Compound, Symmetry, Case, Functional, Remark, Result
NbSn₃S₂Se₃, #156, -, r²SCAN+rVV10, -, density of states within about 0.2 eV of the Fermi energy 0.316 states/eV per atom
Mo₄Ta, #2, -, r²SCAN+SOC, -, volume per atom 16 Å³/atom
oxygen, #136, at a pressure of 1.5 GPa, rVV10, -, magnetization M 1.0 μB/atom
RbO₂Cl, #15, -, PBEsol, -, calculated direct band gap 2.782 eV
TiAgGa, Amm2, -, PBEsol, -, longitudinal sound speed in the polycrystalline material 5.183 km s⁻¹; polycrystalline shear wave velocity 2.800 km s⁻¹; elastic-constant Debye temperature TD 369.5 K
Zn2ZrTiO6, R3, -, SevenNet-l3i5+D3(BJ) (machine-learned potential), without LO-TO splitting, ω_max(Γ) 736 cm⁻¹
SnGe3SeTe3, Pm, -0.5% biaxial strain in the (001) plane, HSE06, -, calculated direct band gap 0.854 eV
Sc₂CsRbS₄, #187, -, PET-OMAD-S (machine-learned potential), -, volume per atom 24 Å³/atom
MgZnIn2F6, Fm-3m, -, PBEsol, -, bulk modulus B0 79 GPa
MoZrN₂, #38, -, r²SCAN, -, mass per unit volume 8.021 g/cm^3; average nearest-neighbor distance ⟨dNN⟩ 2.184 Å; a 2.969 Å; length of lattice vector b 5.777 Å; c-axis lattice parameter 10.39 Å; average distance from the Zr site to its 6 nearest neighbors 2.283 Å
Ga₃CuAs₂Te₂, #115, -, SevenNet-l3i5 (machine-learned potential), -, heat of formation -0.3 eV per atom
BaCaCdAg, Amm2, -, PET-OMAD-S (machine-learned potential), -, volume per atom 32 Å³/atom